First-principles data

Formula & Symmetry & System & Method & Remark & Computed band-gap energy [eV] & measured \\
\hline
Na$_{2}$MgP & P4/nmm, #129 & - & DFT (r2SCAN) & - & 0.00 & - \\
Tl$_{3}$(BH$_{4}$)Br$_{2}$ & Cmcm, #63 & - & G0W0 with spin-orbit coupling & - & 3.88 & - \\
SmThN2Br & Cmcm & - & DFT (r2SCAN) & 4f levels left out & 1.52 & - \\
ordered CsHg$_{0.5}$Cd$_{0.5}$Br$_{3}$ & P$\bar{3}$m1, #164 & - & hybrid DFT (HSE06) & - & 2.97 & - \\
Na$_{2}$CO$_{3}$ & C2, #5 & - & hybrid DFT (HSE06) & - & 6.13 & - \\
Na$_{2}$Ca$_{6}$N$_{3}$ & R$\bar{3}$m, #166 & - & DFT (r2SCAN) & - & 0.00 & - \\
CsBaBi & P63/mmc & - & hybrid DFT (HSE06) & - & 0.86 & - \\
BiB$_{3}$S$_{6}$ & P$\bar{6}$c2, #188 & - & hybrid DFT (HSE06) & - & 2.41 & - \\
trigonal NaSc(SO4)2 & P3, trigonal & - & hybrid DFT (HSE06) & - & 6.65 & - \\
Ga$_{3}$AsO$_{6}$ & P$\bar{3}$, #147 & - & hybrid DFT (HSE06) & - & 5.01 & - \\
CaCl$_{2}$F$_{8}$ & P4/mcc, #124 & - & PBE0 & - & 6.36 & - \\
TiSnF6 & Fm-3m & - & DFT (r2SCAN) & - & 2.79 & - \\
CuCl & P3121 & - & hybrid DFT (HSE06) & - & 3.59 & CuCl (zincblende, F-43m): band gap = 3.4 eV \\
HgV$_{2}$O$_{6}$ & C2/m, #12 & - & G0W0 with spin-orbit coupling & - & 3.36 & - \\
RbCu3Te2 & C2/m & - & DFT (r2SCAN) & - & 0.65 & - \\
NaPt$_{2}$H$_{6}$ & P4/mmm, #123 & - & DFT (r2SCAN) & - & 0.00 & - \\
Nb9S & P4/mmm & no spin & DFT (r2SCAN) & - & 0.00 & - \\
RbIBr$_{2}$ & Pnma, #62 & - & DD-r2SCANH with spin-orbit coupling & - & 3.79 & - \\
LiInSnSe4 & I-4 & - & hybrid DFT (HSE06) & - & 2.31 & - \\
Zr2Pd2GaBi & P-4m2 & - & DFT (r2SCAN) & - & 0.20 & - \\
tetragonal YSF & - & - & hybrid DFT (HSE06) & - & 2.28 & - \\
defect chalcopyrite HgAl$_{2}$Se$_{4}$ & I$\bar{4}$, #82 & - & hybrid DFT (HSE06) & - & 2.46 & - \\
Ac$_{2}$NiPo$_{6}$ & Amm2, #38 & - & r2SCAN+rVV10 & - & 0.00 & - \\
BiThO$_{3}$(IO$_{3}$) & Pc, #7 & - & hybrid DFT (HSE06) & - & 3.73 & - \\